{"formula": "a-GaZnO (Ga:Zn = 2:1)", "case": "O atom (bonded to 1 Ga and 2 Zn; 3.27 Å from the defect) at interstitial H (charge -1; as H on metal; nearest metals Ga at 1.5 Å, Ga at 3.3 Å, Zn at 3.3 Å, Ga at 3.3 Å and Ga at 3.4 Å)", "xc": "DFT (r2SCAN)", "remark": "not checked against measurements; a learned potential made the glass; usually not the lowest form at this charge; includes a lasting rearrangement of the glass; without the cell's charged background, about 0.2 eV higher per unit of positive charge; with the core hole its sign may differ", "initial-state ΔBE(O 1s) vs. the O mean in the defect-free film [eV]": -0.47, "initial-state ΔBE(O 1s) vs. the same atom without the defect [eV]": -0.04}
{"formula": "amorphous In-Ga-Zn oxide (In:Ga:Zn = 1:1:2)", "case": "O atom (bonded to 2 In and 1 Ga; 2.72 Å from the defect) at an O vacancy with one H 3.1 Å away (charge -1; as H on metal; the missing O was bonded to 2 Ga and 1 Zn; the metals nearest to the vacant site are In at 1.8 Å, Zn at 2.1 Å, Ga at 2.7 Å, In at 3.0 Å and Ga at 3.1 Å)", "xc": "DFT (r2SCAN)", "remark": "not checked against measurements; a learned potential made the glass; it may ionize in a larger cell; metals trap two of the electrons, and in HSE06 such forms are almost never as stable as charge +1; without the cell's charged background, about 0.2 eV higher per unit of positive charge; with the core hole its sign may differ", "initial-state ΔBE(O 1s) vs. the O mean in the defect-free film [eV]": -0.54, "initial-state ΔBE(O 1s) vs. the same atom without the defect [eV]": -0.28}
{"formula": "a-GaZnO (Ga:Zn = 1:2)", "case": "O atom (neighbours Zn at 1.95 Å (which has 4 O), Zn at 1.98 Å (4 O), Zn at 2.01 Å (4 O), Zn at 2.02 Å (3 O); 3.26 Å from the defect) at an O vacancy (charge 0; the missing O was bonded to 4 Zn; nearest metals Zn at 1.5 Å, Zn at 1.6 Å, Zn at 1.9 Å, Zn at 2.2 Å and Zn at 3.1 Å)", "xc": "DFT (r2SCAN)", "remark": "not checked against measurements; a learned potential made the glass; with the core hole its sign may differ", "initial-state ΔBE(O 1s) vs. the O mean in the defect-free film [eV]": 0.01, "initial-state ΔBE(O 1s) vs. the same atom without the defect [eV]": -0.21}
{"formula": "amorphous Ga-Zn oxide (Ga:Zn = 5:1)", "case": "O atom (bonded to 3 Ga; 3.29 Å from the defect) at interstitial H (charge +1; as a hydroxyl; nearest metals Ga at 2.3 Å, Ga at 2.4 Å, Ga at 2.5 Å, Ga at 2.6 Å and Ga at 3.4 Å)", "xc": "DFT (r2SCAN)", "remark": "not checked against measurements; a learned potential made the glass; includes a lasting rearrangement of the glass; without the cell's charged background, about 0.2 eV higher per unit of positive charge; with the core hole its sign may differ", "initial-state ΔBE(O 1s) vs. the O mean in the defect-free film [eV]": 0.21, "initial-state ΔBE(O 1s) vs. the same atom without the defect [eV]": 0.25}
{"formula": "non-crystalline Ga2O3", "case": "O atom (bonded to 3 Ga; 2.55 Å from the defect) at an O vacancy (charge +2; the missing O was bonded to 4 Ga; nearest metals Ga at 2.1 Å, Ga at 2.1 Å, Ga at 2.3 Å, Ga at 2.4 Å and Ga at 3.1 Å)", "xc": "DFT (r2SCAN)", "remark": "not checked against measurements; a learned potential made the glass; without the cell's charged background, about 0.2 eV higher per unit of positive charge; with the core hole its sign may differ", "initial-state ΔBE(O 1s) vs. the O mean in the defect-free film [eV]": 0.61, "initial-state ΔBE(O 1s) vs. the same atom without the defect [eV]": 0.64}
{"formula": "amorphous multicomponent oxide with In, Ga and Zn cations in a mole ratio of 10:1:1", "case": "O atom (bonded to 2 In and 1 Ga; to 3 In and 1 Ga without the defect; 3.55 Å from the defect) at interstitial H (charge +1; as a hydroxyl; nearest metals Ga at 2.4 Å, In at 2.6 Å, In at 2.8 Å, In at 2.9 Å and Zn at 3.2 Å)", "xc": "DFT (r2SCAN)", "remark": "not checked against measurements; a learned potential made the glass; includes a lasting rearrangement of the glass; without the cell's charged background, about 0.2 eV higher per unit of positive charge; with the core hole its sign may differ", "initial-state ΔBE(O 1s) vs. the O mean in the defect-free film [eV]": -0.18, "initial-state ΔBE(O 1s) vs. the same atom without the defect [eV]": -0.12}
{"formula": "amorphous multicomponent oxide with In, Ga and Zn cations in a mole ratio of 2:1:3", "case": "O atom (neighbours Ga at 1.82 Å (which has 4 O), Zn at 1.95 Å (5 O), Zn at 2.06 Å (4 O), In at 2.14 Å (6 O)), defect-free, quenched sample 5", "xc": "DFT (r2SCAN)", "remark": "not checked against measurements; a learned potential made the glass", "initial-state ΔBE(O 1s) vs. the O mean in the defect-free film [eV]": 0.11}
{"formula": "amorphous multicomponent oxide with In, Ga and Zn cations in a mole ratio of 3:1:1", "case": "O atom (bonded to 1 In, 1 Ga and 1 Zn; to 2 In, 1 Ga and 1 Zn without the defect; 2.64 Å from the defect) at an O vacancy holding two H (charge 0; as two H on metals; the missing O was bonded to 2 In and 1 Ga; nearest metals In at 1.8 Å, Ga at 2.0 Å, In at 2.9 Å, Zn at 3.1 Å and In at 3.3 Å)", "xc": "DFT (r2SCAN)", "remark": "not checked against measurements; a learned potential made the glass; includes a lasting rearrangement of the glass; with the core hole its sign may differ", "initial-state ΔBE(O 1s) vs. the O mean in the defect-free film [eV]": 0.21, "initial-state ΔBE(O 1s) vs. the same atom without the defect [eV]": -0.30}
{"formula": "amorphous In-Zn oxide (In:Zn = 1:2)", "case": "O atom (bonded to 2 In and 2 Zn; 3.72 Å from the defect) at an O vacancy holding one H (charge -1; as H on metal; the missing O was bonded to 4 Zn; nearest metals Zn at 1.6 Å, Zn at 1.6 Å, Zn at 1.8 Å, Zn at 2.1 Å and Zn at 3.3 Å)", "xc": "DFT (r2SCAN)", "remark": "not checked against measurements; a learned potential made the glass; it may ionize in a larger cell; metals trap two of the electrons, and in HSE06 such forms are almost never as stable as charge +1; without the cell's charged background, about 0.2 eV higher per unit of positive charge; with the core hole its sign may differ", "initial-state ΔBE(O 1s) vs. the O mean in the defect-free film [eV]": -0.08, "initial-state ΔBE(O 1s) vs. the same atom without the defect [eV]": -0.02}
{"formula": "amorphous multicomponent oxide with In, Ga and Zn cations in a mole ratio of 3:2:1", "case": "O atom (bonded to 2 In and 1 Ga; 3.01 Å from the defect) at interstitial H (charge +1; as a hydroxyl; nearest metals Ga at 2.4 Å, In at 2.5 Å, In at 2.8 Å, In at 2.9 Å and In at 3.0 Å)", "xc": "DFT (r2SCAN)", "remark": "not checked against measurements; a learned potential made the glass; without the cell's charged background, about 0.2 eV higher per unit of positive charge; with the core hole its sign may differ", "initial-state ΔBE(O 1s) vs. the O mean in the defect-free film [eV]": 0.24, "initial-state ΔBE(O 1s) vs. the same atom without the defect [eV]": 0.04}
{"formula": "amorphous multicomponent oxide with In, Ga and Zn cations in a mole ratio of 4:2:3", "case": "O atom (bonded to 2 In and 1 Zn; 3.43 Å from the defect) at an O vacancy holding two H (charge 0; as two H on metals; the missing O was bonded to 1 In, 1 Ga and 2 Zn; nearest metals Ga at 1.6 Å, Zn at 1.9 Å, In at 2.5 Å, Zn at 2.7 Å and Zn at 3.4 Å)", "xc": "DFT (r2SCAN)", "remark": "not checked against measurements; a learned potential made the glass; with the core hole its sign may differ", "initial-state ΔBE(O 1s) vs. the O mean in the defect-free film [eV]": -0.48, "initial-state ΔBE(O 1s) vs. the same atom without the defect [eV]": -0.19}
{"formula": "a-GaZnO (Ga:Zn = 1:5)", "case": "O atom (bonded to 1 Ga and 3 Zn; 3.13 Å from the defect) at an O vacancy (charge +2; the missing O was bonded to 4 Zn; nearest metals Zn at 1.9 Å, Zn at 2.0 Å, Zn at 2.3 Å, Zn at 2.4 Å and Ga at 2.9 Å)", "xc": "DFT (r2SCAN)", "remark": "not checked against measurements; a learned potential made the glass; without the cell's charged background, about 0.2 eV higher per unit of positive charge; with the core hole its sign may differ", "initial-state ΔBE(O 1s) vs. the O mean in the defect-free film [eV]": 0.14, "initial-state ΔBE(O 1s) vs. the same atom without the defect [eV]": -0.08}
{"formula": "a-GaZnO (Ga:Zn = 1:1)", "case": "O atom (bonded to 1 Ga and 3 Zn; 2.88 Å from the defect) at interstitial H (charge -1; as a hydroxyl; nearest metals Zn at 2.2 Å, Zn at 2.3 Å, Ga at 2.4 Å, Ga at 2.5 Å and Zn at 2.6 Å)", "xc": "DFT (r2SCAN)", "remark": "not checked against measurements; a learned potential made the glass; metals trap two of the electrons; includes a lasting rearrangement of the glass; without the cell's charged background, about 0.2 eV higher per unit of positive charge; with the core hole its sign may differ", "initial-state ΔBE(O 1s) vs. the O mean in the defect-free film [eV]": 0.01, "initial-state ΔBE(O 1s) vs. the same atom without the defect [eV]": -0.29}
{"formula": "amorphous multicomponent oxide with In, Ga and Zn cations in a mole ratio of 1:4:1", "case": "O atom (bonded to 3 Ga and 1 Zn; to 2 Ga and 1 Zn without the defect; 3.43 Å from the defect) at interstitial H (charge -1; as a hydroxyl; nearest metals Ga at 2.4 Å, Ga at 2.5 Å, Ga at 2.6 Å, Ga at 3.0 Å and In at 3.1 Å)", "xc": "DFT (r2SCAN)", "remark": "not checked against measurements; a learned potential made the glass; metals trap two of the electrons, and in HSE06 such forms are almost never as stable as charge +1; without the cell's charged background, about 0.2 eV higher per unit of positive charge; with the core hole its sign may differ", "initial-state ΔBE(O 1s) vs. the O mean in the defect-free film [eV]": -0.03, "initial-state ΔBE(O 1s) vs. the same atom without the defect [eV]": 0.28}
{"formula": "a-InGaO (In:Ga = 1:2)", "case": "O atom (bonded to 3 Ga; 3.97 Å from the defect) at interstitial H (charge +1; as a hydroxyl; nearest metals Ga at 2.4 Å, Ga at 2.4 Å, Ga at 3.0 Å, Ga at 3.1 Å and In at 3.4 Å)", "xc": "DFT (r2SCAN)", "remark": "not checked against measurements; a learned potential made the glass; without the cell's charged background, about 0.2 eV higher per unit of positive charge; with the core hole its sign may differ", "initial-state ΔBE(O 1s) vs. the O mean in the defect-free film [eV]": 0.04, "initial-state ΔBE(O 1s) vs. the same atom without the defect [eV]": 0.14}
{"formula": "a-InGaO (In:Ga = 3:1)", "case": "O atom (neighbours Ga at 1.87 Å (which has 4 O), Ga at 1.94 Å (3 O), In at 2.21 Å (6 O); 3.27 Å from the defect) at an O vacancy (charge 0; the missing O was bonded to 2 In and 2 Ga; nearest metals Ga at 1.5 Å, Ga at 1.7 Å, In at 2.5 Å, In at 2.7 Å and In at 3.6 Å)", "xc": "DFT (r2SCAN)", "remark": "not checked against measurements; a learned potential made the glass; with the core hole its sign may differ", "initial-state ΔBE(O 1s) vs. the O mean in the defect-free film [eV]": 0.15, "initial-state ΔBE(O 1s) vs. the same atom without the defect [eV]": -0.28}
{"formula": "amorphous In-Zn oxide (In:Zn = 2:1)", "case": "O atom (bonded to 2 In and 2 Zn; 3.55 Å from the defect) at an O vacancy (charge 0; the missing O was bonded to 3 In; nearest metals In at 1.7 Å, In at 2.1 Å, In at 3.4 Å, In at 3.6 Å and In at 3.8 Å)", "xc": "DFT (r2SCAN)", "remark": "not checked against measurements; a learned potential made the glass; it may ionize in a larger cell; with the core hole its sign may differ", "initial-state ΔBE(O 1s) vs. the O mean in the defect-free film [eV]": 0.12, "initial-state ΔBE(O 1s) vs. the same atom without the defect [eV]": -0.24}
{"formula": "amorphous multicomponent oxide with In, Ga and Zn cations in a mole ratio of 2:1:2", "case": "O atom (bonded to 3 In and 1 Zn; to 2 In, 1 Ga and 1 Zn without the defect; 2.14 Å from the defect) at an O vacancy holding one H (charge +1; as H on metal; the missing O was bonded to 3 In and 1 Zn; nearest metals In at 1.8 Å, Zn at 2.0 Å, In at 2.2 Å, Ga at 3.5 Å and Zn at 3.7 Å)", "xc": "DFT (r2SCAN)", "remark": "not checked against measurements; a learned potential made the glass; includes a lasting rearrangement of the glass; without the cell's charged background, about 0.2 eV higher per unit of positive charge; with the core hole its sign may differ", "initial-state ΔBE(O 1s) vs. the O mean in the defect-free film [eV]": -0.07, "initial-state ΔBE(O 1s) vs. the same atom without the defect [eV]": 0.29}
{"formula": "a-InZnO (In:Zn = 1:5)", "case": "O atom (bonded to 4 Zn; 2.79 Å from the defect) at an O vacancy holding two H (charge 0; as two H on metals; the missing O was bonded to 2 In and 2 Zn; nearest metals Zn at 1.9 Å, In at 2.2 Å, In at 2.5 Å, Zn at 2.7 Å and Zn at 3.6 Å)", "xc": "DFT (r2SCAN)", "remark": "not checked against measurements; a learned potential made the glass; with the core hole its sign may differ", "initial-state ΔBE(O 1s) vs. the O mean in the defect-free film [eV]": 0.50, "initial-state ΔBE(O 1s) vs. the same atom without the defect [eV]": 0.42}
{"formula": "non-crystalline In2O3", "case": "O atom (bonded to 4 In; 3.78 Å from the defect) at interstitial H (charge -1; as a hydroxyl; nearest metals In at 2.3 Å, In at 2.6 Å, In at 2.7 Å, In at 2.9 Å and In at 3.0 Å)", "xc": "DFT (r2SCAN)", "remark": "not checked against measurements; a learned potential made the glass; metals trap two of the electrons, and in HSE06 such forms are almost never as stable as charge +1; includes a lasting rearrangement of the glass; without the cell's charged background, about 0.2 eV higher per unit of positive charge; with the core hole its sign may differ", "initial-state ΔBE(O 1s) vs. the O mean in the defect-free film [eV]": 0.24, "initial-state ΔBE(O 1s) vs. the same atom without the defect [eV]": 0.05}
{"formula": "amorphous multicomponent oxide with In, Ga and Zn cations in a mole ratio of 2:3:1", "case": "O atom (bonded to 1 In and 2 Ga; 2.51 Å from the defect) at an O vacancy holding one H (charge -1; as H on metal; the missing O was bonded to 1 In and 2 Ga; nearest metals In at 1.8 Å, Ga at 1.8 Å, Ga at 2.4 Å, Zn at 2.8 Å and In at 2.9 Å)", "xc": "DFT (r2SCAN)", "remark": "not checked against measurements; a learned potential made the glass; metals trap two of the electrons, and in HSE06 such forms are almost never as stable as charge +1; without the cell's charged background, about 0.2 eV higher per unit of positive charge; with the core hole its sign may differ", "initial-state ΔBE(O 1s) vs. the O mean in the defect-free film [eV]": -0.85, "initial-state ΔBE(O 1s) vs. the same atom without the defect [eV]": -0.36}
{"formula": "a-InGaO (In:Ga = 1:1)", "case": "O atom (bonded to 2 In and 1 Ga; 3.20 Å from the defect) at an O vacancy (charge +2; the missing O was bonded to 3 In and 1 Ga; nearest metals In at 2.3 Å, Ga at 2.4 Å, In at 2.6 Å, In at 2.8 Å and In at 3.8 Å)", "xc": "DFT (r2SCAN)", "remark": "not checked against measurements; a learned potential made the glass; without the cell's charged background, about 0.2 eV higher per unit of positive charge; with the core hole its sign may differ", "initial-state ΔBE(O 1s) vs. the O mean in the defect-free film [eV]": 0.19, "initial-state ΔBE(O 1s) vs. the same atom without the defect [eV]": 0.14}
{"formula": "a-InZnO (In:Zn = 1:1)", "case": "O atom (bonded to 3 In; 3.30 Å from the defect) at an O vacancy with one H 2.0 Å away (charge -1; as H on metal; the missing O was bonded to 3 In and 1 Zn; the metals nearest to the vacant site are Zn at 1.5 Å, In at 2.0 Å, In at 2.3 Å, In at 2.8 Å and In at 3.0 Å)", "xc": "DFT (r2SCAN)", "remark": "not checked against measurements; a learned potential made the glass; it may ionize in a larger cell; metals trap two of the electrons, and in HSE06 such forms are almost never as stable as charge +1; without the cell's charged background, about 0.2 eV higher per unit of positive charge; with the core hole its sign may differ", "initial-state ΔBE(O 1s) vs. the O mean in the defect-free film [eV]": -0.23, "initial-state ΔBE(O 1s) vs. the same atom without the defect [eV]": -0.12}
{"formula": "amorphous In-Ga oxide (In:Ga = 2:1)", "case": "O atom (bonded to 4 In; 3.86 Å from the defect) at interstitial H (charge -1; as a hydroxyl; nearest metals Ga at 2.3 Å, In at 2.4 Å, In at 2.5 Å, In at 2.7 Å and In at 2.8 Å)", "xc": "DFT (r2SCAN)", "remark": "not checked against measurements; a learned potential made the glass; it may ionize in a larger cell; metals trap two of the electrons, and in HSE06 such forms are almost never as stable as charge +1; without the cell's charged background, about 0.2 eV higher per unit of positive charge; with the core hole its sign may differ", "initial-state ΔBE(O 1s) vs. the O mean in the defect-free film [eV]": 0.10, "initial-state ΔBE(O 1s) vs. the same atom without the defect [eV]": -0.03}
{"formula": "amorphous InGaZnO4 cooled from the melt at 3 K/ps", "case": "O atom (bonded to 1 In, 1 Ga and 1 Zn; 3.25 Å from the defect) at an O vacancy (charge +2; the missing O was bonded to 1 In, 1 Ga and 1 Zn; nearest metals In at 2.1 Å, Ga at 2.4 Å, Zn at 2.7 Å, Ga at 3.6 Å and Ga at 3.7 Å)", "xc": "DFT (r2SCAN)", "remark": "not checked against measurements; a learned potential made the glass; includes a lasting rearrangement of the glass; without the cell's charged background, about 0.2 eV higher per unit of positive charge; with the core hole its sign may differ", "initial-state ΔBE(O 1s) vs. the O mean in the defect-free film [eV]": -0.32, "initial-state ΔBE(O 1s) vs. the same atom without the defect [eV]": 0.07}
{"formula": "a-InGaO (In:Ga = 1:5)", "case": "O atom (bonded to 1 In and 2 Ga; 2.96 Å from the defect) at interstitial H (charge -1; as a hydroxyl; nearest metals Ga at 2.3 Å, Ga at 2.8 Å, Ga at 2.8 Å, Ga at 2.8 Å and Ga at 3.2 Å)", "xc": "DFT (r2SCAN)", "remark": "not checked against measurements; a learned potential made the glass; the structure isn't a minimum in HSE06; metals trap two of the electrons, and in HSE06 such forms are almost never as stable as charge +1; without the cell's charged background, about 0.2 eV higher per unit of positive charge; with the core hole its sign may differ", "initial-state ΔBE(O 1s) vs. the O mean in the defect-free film [eV]": 0.20, "initial-state ΔBE(O 1s) vs. the same atom without the defect [eV]": 0.09}
{"formula": "amorphous In-Ga-Zn oxide (In:Ga:Zn = 2:1:1)", "case": "O atom (neighbours Ga at 1.84 Å (which has 5 O), In at 2.11 Å (6 O), In at 2.30 Å (6 O), In at 2.39 Å (5 O); 2.74 Å from the defect) at interstitial H (charge -1; as H on metal; nearest metals In at 1.8 Å, Ga at 1.9 Å, Ga at 2.7 Å, Ga at 3.2 Å and In at 3.2 Å)", "xc": "DFT (r2SCAN)", "remark": "not checked against measurements; a learned potential made the glass; the structure isn't a minimum in HSE06; usually not the lowest form at this charge; includes a lasting rearrangement of the glass; without the cell's charged background, about 0.2 eV higher per unit of positive charge; with the core hole its sign may differ", "initial-state ΔBE(O 1s) vs. the O mean in the defect-free film [eV]": -0.25, "initial-state ΔBE(O 1s) vs. the same atom without the defect [eV]": -0.41}
{"formula": "amorphous multicomponent oxide with In, Ga and Zn cations in a mole ratio of 1:2:1", "case": "O atom (bonded to 2 Ga and 1 Zn; 3.97 Å from the defect) at interstitial H (charge -1; as a hydroxyl; nearest metals Ga at 2.4 Å, Ga at 2.5 Å, In at 3.1 Å, Ga at 3.3 Å and Ga at 3.3 Å)", "xc": "DFT (r2SCAN)", "remark": "not checked against measurements; a learned potential made the glass; metals trap two of the electrons, and in HSE06 such forms are almost never as stable as charge +1; includes a lasting rearrangement of the glass; without the cell's charged background, about 0.2 eV higher per unit of positive charge; with the core hole its sign may differ", "initial-state ΔBE(O 1s) vs. the O mean in the defect-free film [eV]": -0.16, "initial-state ΔBE(O 1s) vs. the same atom without the defect [eV]": -0.02}
{"formula": "amorphous multicomponent oxide with In, Ga and Zn cations in a mole ratio of 5:1:3", "case": "O atom (neighbours Ga at 2.00 Å (which has 6 O), In at 2.14 Å (6 O), In at 2.19 Å (6 O), In at 2.25 Å (5 O)), defect-free, quenched sample 6", "xc": "DFT (r2SCAN)", "remark": "not checked against measurements; a learned potential made the glass", "initial-state ΔBE(O 1s) vs. the O mean in the defect-free film [eV]": 0.03}